When the removal of one surface atom as SiHCl2(g) on Si(100)-(2×1) slab with one H per dimer atom, after 2.5 HCl molecules per nm² are adsorbed (cell area 1.18 nm²) is calculated with HSE06//r²SCAN+rVV10 (remark: not checked against measurements; a rebuilt layer, which a real surface needn't reach; an upper bound), the energy cost of removal at the easiest site found, with any ligands abstracted from the surface is 2.85 eV.

We ran rev-vdW-DF2//r²SCAN+rVV10 on the removal of one surface atom as H2O(g) on HF-adsorbed anatase TiO₂(101) (2.6 HF/nm², initially bare) (cell area 1.16 nm²) (remark: not checked against measurements; an upper bound) and found that its energy cost of removal at the easiest site found, with any ligands abstracted from the surface is 1.11 eV.

When the removal of one surface atom as NF3(g) on initially bare TiN(100), after replacing 1.4 N per nm² by 3 F each (0.71 nm² cell) is calculated with RPBE//r²SCAN+rVV10 (remark: not checked against measurements; an upper bound), the energy cost of removal at the easiest site found, with any ligands abstracted from the surface is 13.85 eV.

When the removal of one surface atom as SiO(g) on Si0.5Ge0.5(100)-(2×1), with one H on each dimer atom, after adsorbing 1.6 O per nm² (1.23 nm² cell) is calculated with r²SCAN+rVV10 (remark: not checked against measurements; a rebuilt layer, which a real surface needn't reach; an upper bound; one random arrangement of the alloy), the energy cost of removal at the easiest site found, with any ligands abstracted from the surface is 4.68 eV.

When the removal of one surface atom as GeO(g) on germanium (100) surface, initially bare with p(2×2) buckled dimers, with 1.6 × 10¹⁴ O atoms/cm² adsorbed (cell area 1.28 nm²) is calculated with RPBE//r²SCAN+rVV10 (remark: not checked against measurements; a rebuilt layer, which a real surface needn't reach; an upper bound), the energy cost of removal at the easiest site found, with any ligands abstracted from the surface is 2.15 eV.

When the removal of one surface atom as H2O(g) on α-cristobalite SiO2(101) with 4.9 single silanols per nm², after adsorbing 2.5 HF per nm² (1.63 nm² cell) is calculated with HSE06//r²SCAN+rVV10 (remark: not checked against measurements; an upper bound), the energy cost of removal at the easiest site found, with any ligands abstracted from the surface is 0.67 eV.

We ran r²SCAN+rVV10 on the removal of one surface atom as NiCl2(g) on surface formed by adsorbing 10.6 Cl per nm² on clean NiSi(010) (Miller indices in the Pnma cell whose shortest axis is b) (cell area 1.13 nm²) (remark: not checked against measurements; a rebuilt layer, which a real surface needn't reach; an upper bound; the starting surface has a lower form) and found that its energy cost of removal at the easiest site found, with any ligands abstracted from the surface is 4.18 eV.

When the removal of one surface atom as Al(g) on O-covered Al(100) at a coverage of 12.6 O atoms/nm², starting from the clean surface (cell area 1.27 nm²) is calculated with rev-vdW-DF2//r²SCAN+rVV10 (remark: not checked against measurements; a rebuilt layer, which a real surface needn't reach; an upper bound), the energy cost of removal at the easiest site found, with any ligands abstracted from the surface is 5.58 eV.

We ran rev-vdW-DF2//r²SCAN+rVV10 on the removal of one surface atom as GaF3(g) on HF/GaN(10-10) (9.1 molecules nm⁻² adsorbed on the clean surface) (cell area 0.99 nm²) (remark: not checked against measurements; a rebuilt layer, which a real surface needn't reach; an upper bound) and found that its energy cost of removal at the easiest site found, with any ligands abstracted from the surface is 3.09 eV.

When the removal of one surface atom as CuO(g) on O-covered Cu(110) at a coverage of 2.8 O atoms/nm², starting from the clean surface (cell area 0.72 nm²) is calculated with rev-vdW-DF2//r²SCAN+rVV10 (remark: not checked against measurements; a rebuilt layer, which a real surface needn't reach; an upper bound), the energy cost of removal at the easiest site found, with any ligands abstracted from the surface is 5.69 eV.

We ran r²SCAN+rVV10 on the removal of one surface atom as SiF4(g) on β-Si₃N₄ (0001) facet capped with 6.0 F and 6.0 NH per nm² and further modified by swapping out single N atoms for 3 F each at a density of 1.3 swaps per nm² (cell area 1.50 nm²) (remark: not checked against measurements; a rebuilt layer, which a real surface needn't reach; an upper bound) and found that its energy cost of removal at the easiest site found, with any ligands abstracted from the surface is 3.90 eV.

We ran HSE06//r²SCAN+rVV10 on the removal of one surface atom as SF2(g) on F/ML-MoS₂ at 1.4 F per nm² (cell area 1.40 nm²) (remark: not checked against measurements; an upper bound) and found that its energy cost of removal at the easiest site found, with any ligands abstracted from the surface is 1.32 eV.

When the removal of one surface atom as ZnF2(g) on rearranged OH-terminated amorphous InGaZnO₄ with 3.4 OH/nm² replaced by F (cell area 1.16 nm²) is calculated with r²SCAN+rVV10 (remark: not checked against measurements; an upper bound; one patch of a glass that a learned potential made), the energy cost of removal at the easiest site found, with any ligands abstracted from the surface is 4.20 eV.

When the removal of one surface atom as AlF3(g) on rearranged F-bearing amorphous Al₂O₃ surface in which 1.8 O atoms per nm² have each been replaced by 2 F (cell area 1.11 nm²) is calculated with HSE06//r²SCAN+rVV10 (remark: not checked against measurements; a rebuilt layer, which a real surface needn't reach; an upper bound; one patch of a glass that a learned potential made), the energy cost of removal at the easiest site found, with any ligands abstracted from the surface is 2.62 eV.

We ran RPBE//r²SCAN+rVV10 on the removal of one surface atom as PBr3(g) on HBr/InP(110) (2.0 molecules nm⁻² adsorbed on the clean surface) (cell area 1.47 nm²) (remark: not checked against measurements; an upper bound) and found that its energy cost of removal at the easiest site found, with any ligands abstracted from the surface is 3.98 eV.

When the removal of one surface atom as CF4(g) on 4H-SiC(0001), with one H on each top Si atom, after replacing 12.2 H per nm² by F (cell area 0.98 nm²) is calculated with HSE06//r²SCAN+rVV10 (remark: not checked against measurements; a rebuilt layer, which a real surface needn't reach; an upper bound; on the hexagonally stacked one of this polytype's two terraces), the energy cost of removal at the easiest site found, with any ligands abstracted from the surface is 14.40 eV.